At the rev-vdW-DF2 level, the reaction SiH4* → SiH3* + H* on Si-terminated tetragonal WSi2(112) precovered with 16.9 F per nm² (1.24 nm² cell) (remark: this method missed its lab check on clean surfaces' barriers; the surface itself rearranges; the layer has a lower arrangement that the search missed; the layer rearranges into a higher form than its reference, and a lower one may exist; may include a further rebuilding of the surface) shows an intrinsic activation energy of the surface step, from the adsorbed reactant of 1.76 eV.

At the r2SCAN+rVV10//rev-vdW-DF2 level, surface decomposition of CH3CNCH3* to CH3NCCH2* + H* on the Al termination of Ni2Al3(10-11) (remark: the same calculation in rev-vdW-DF2 missed its lab check) shows an intrinsic activation energy of the surface step, from the adsorbed reactant of 1.17 eV.

According to r2SCAN+rVV10//rev-vdW-DF2, the ZrF3* → ZrF2* + F* step on Al-terminated D0₂₃-ZrAl3(110) (remark: the same calculation in rev-vdW-DF2 missed its lab check) has an intrinsic activation energy of the surface step, from the adsorbed reactant of 0.81 eV.

At the optB88-vdW//rev-vdW-DF2 level, the reaction HN(CH3)2* → N(CH3)2* + H* on Al-terminated γ-TiAl(110) precovered with 8.8 C per nm² (supercell area of 1.37 nm²) (remark: the same calculation in rev-vdW-DF2 missed its lab check on clean surfaces' barriers; the surface itself rearranges; the layer rearranges into a lower form than its reference; the layer has a lower arrangement that the search missed; counts from the reactant's rearranged layer; may include a further rebuilding of the surface; the layer is metastable) shows an intrinsic activation energy of the surface step, from the adsorbed reactant of 0.41 eV.

At the optB88-vdW//rev-vdW-DF2 level, the dissociation of adsorbed SiBrI2 into adsorbed SiI2 and Br on Mo/Si-terminated tetragonal MoSi2(110) (remark: the same calculation in rev-vdW-DF2 missed its lab check) shows an intrinsic activation energy of the surface step, from the adsorbed reactant of 0.29 eV.

At the RPBE//rev-vdW-DF2 level, the reaction HCOOH* → CHOH* + O* on Ir(211) precovered with 1.6 hfac per nm² (1.82 nm² cell, hfac: hexafluoroacetylacetonate) shows an intrinsic activation energy of the surface step, from the adsorbed reactant of 1.02 eV and an E_a of the reverse step, with the products adsorbed apart as the reference of 1.22 eV.

At the RPBE//rev-vdW-DF2 level, the reaction Si3H8* → SiH3SiHSiH3* + H* on Si-terminated IrSi(011) (axes b < a < c) precovered with 7.6 Si per nm² (supercell area of 1.57 nm²) (remark: the reactant is unbound in this method, so this means little) shows an intrinsic activation energy of the surface step, from the adsorbed reactant of 0.21 eV.

At the r2SCAN+rVV10//rev-vdW-DF2 level, the reaction TiCpCl3* → TiCpCl2* + Cl* on Al-terminated Al3Ti(110) precovered with 2.9 CH3CH(CH2)CH3 per nm² (supercell area of 1.4 nm²) (remark: the same calculation in rev-vdW-DF2 missed its lab check on clean surfaces' barriers; the program warned about an electronic state; the layer rearranges into a higher form than its reference, and a lower one may exist; the search may have missed a lower arrangement of the layer) shows an intrinsic activation energy of the surface step, from the adsorbed reactant of 0.23 eV.

At the rev-vdW-DF2 level, CH2CHCH2O* dissociation to CH2CHCHO* + H* at the (111) surface of nickel (remark: this method missed its lab check) shows an intrinsic activation energy of the surface step, from the adsorbed reactant of 0.45 eV.

At the rev-vdW-DF2 level, the elementary step CH3N(CH3)CH2CHN(CH3)CH3* → CH3N(CH3)CHCH2* + N(CH3)2* over (Ni,Si)-terminated NiSi(010) indexed with b < a < c (remark: this method missed its lab check) shows an intrinsic activation energy of the surface step, from the adsorbed reactant of 1.33 eV.

According to RPBE//rev-vdW-DF2, CF3C(O)2CC(CF3)O* dissociation to CF3C(O)CC(CF3)O* + O* at the (100) surface of rhodium has an intrinsic activation energy of the surface step, from the adsorbed reactant of 0.17 eV.

At the rev-vdW-DF2 level, the AlCl4* → AlCl3* + Cl* step on the (101) face of Al/Cu-terminated θ-CuAl2 (remark: this method missed its lab check) shows an intrinsic activation energy of the surface step, from the adsorbed reactant of 0.07 eV.

At the optB88-vdW//rev-vdW-DF2 level, the reaction cyclo[CH(SiH2)CHCHCHCH]* → cyclo[CH(SiH)CHCHCHCH]* + H* on Si/Ti-terminated Ti5Si3(0001) (remark: the same calculation in rev-vdW-DF2 missed its lab check; the program warned about an electronic state; the barrier may be too low, as DFT didn't follow the whole path) shows an intrinsic activation energy of the surface step, from the adsorbed reactant of 0.69 eV.

According to rev-vdW-DF2, the reaction tmm* → CH2CCH2* + CH2* on Hf/N-terminated HfN(100) (tmm: trimethylenemethane) (remark: this method missed its lab check) has an intrinsic activation energy of the surface step, from the adsorbed reactant of 2.09 eV.

At the optB88-vdW//rev-vdW-DF2 level, the reaction MoHCp(CO)3* → MoHCp(CO)2* + CO* on Mo(110) precovered with 1.7 (Cp) per nm² (supercell area of 1.75 nm²) (remark: the same calculation in rev-vdW-DF2 missed its lab check on clean surfaces' barriers; an adsorbed state may be short-lived; it may split as it lands; an earlier saddle may be higher) shows an intrinsic activation energy of the surface step, from the adsorbed reactant of 0.13 eV.

According to rev-vdW-DF2, the reaction Al(hfac)I* → AlI* + hfac* on Al/Cu-terminated η2-CuAl(001) (axes b < c < a) (hfac: hexafluoroacetylacetonate) (remark: this method missed its lab check; the barrier may be too low, as DFT didn't follow the whole path) has an intrinsic activation energy of the surface step, from the adsorbed reactant of 1.64 eV.

According to optB88-vdW//rev-vdW-DF2, SiF(CH3)2* dissociation to Si(CH3)2* + F* at the (111) surface of platinum (remark: the same calculation in rev-vdW-DF2 missed its lab check) has an intrinsic activation energy of the surface step, from the adsorbed reactant of 1.61 eV.

At the optB88-vdW//rev-vdW-DF2 level, the reaction Si3H8* → SiH3SiHSiH3* + H* on Si-terminated Mo3Si(110) precovered with 5.9 I per nm² (1.35 nm² cell) (remark: the same calculation in rev-vdW-DF2 missed its lab check on clean surfaces' barriers; it may split as it lands; the layer rearranges into a higher form than its reference, and a lower one may exist) shows an intrinsic activation energy of the surface step, from the adsorbed reactant of 1.29 eV.

At the optB88-vdW//rev-vdW-DF2 level, the reaction Ti(CH3)2Cp2* → Ti(CH3)2(Cp)* + (Cp)* on Si-terminated C54-TiSi2(111) precovered with 2.8 (Cp) per nm² (supercell area of 1.82 nm²) (remark: the same calculation in rev-vdW-DF2 missed its lab check on clean surfaces' barriers) shows an intrinsic activation energy of the surface step, from the adsorbed reactant of 2.15 eV, an apparent activation energy relative to the gas-phase reactant of 1.19 eV and a transition-state energy relative to that on the clean surface, both referenced to the gas phase of 0.86 eV.

According to RPBE//rev-vdW-DF2, the reaction SiCl3F* → SiCl3* + F* on Co/Si-terminated CoSi2(110) (remark: the path may rise further; only an estimate, as no saddle converged; the reactant is unbound in this method, so this means little) has an intrinsic activation energy of the surface step, from the adsorbed reactant of 0.91 eV.

According to rev-vdW-DF2, the elementary step SiH3OCH3* → SiH2OCH3* + H* on the Si-terminated (210) surface of HfSi (cell with b < c < a) (remark: this method missed its lab check) has an intrinsic activation energy of the surface step, from the adsorbed reactant of 0.15 eV and an apparent activation energy relative to the gas-phase reactant of -1.53 eV.

According to RPBE//rev-vdW-DF2, the reaction SiH2Cl2* → SiHCl2* + H* on Si-terminated PtSi(011) (axes b < a < c) precovered with 5.1 F per nm² (1.58 nm² cell) (remark: the reactant is unbound in this method, so this means little) has an intrinsic activation energy of the surface step, from the adsorbed reactant of 0.88 eV.

According to optB88-vdW//rev-vdW-DF2, the reaction Al(CH3)2Cl* → Al(CH3)2* + Cl* on Al-terminated RuAl(100) precovered with 2.5 acac per nm² (1.61 nm² cell, acac: acetylacetonate) (remark: the same calculation in rev-vdW-DF2 missed its lab check on clean surfaces' barriers; the saddle has no imaginary mode on a rigid slab) has an intrinsic activation energy of the surface step, from the adsorbed reactant of 1.15 eV.

At the rev-vdW-DF2 level, the reaction SiH3N(CH3)2* → N(CH3)2* + SiH3* on Ni-terminated δ-Ni2Si(100) (axes b < a < c) precovered with 2.9 PF3 per nm² (supercell area of 1.05 nm²) (remark: this method missed its lab check on clean surfaces' barriers; the layer rearranges into a higher form than its reference, and a lower one may exist; an adsorbed state may be short-lived; it may split as it lands) shows an intrinsic activation energy of the surface step, from the adsorbed reactant of 0.76 eV.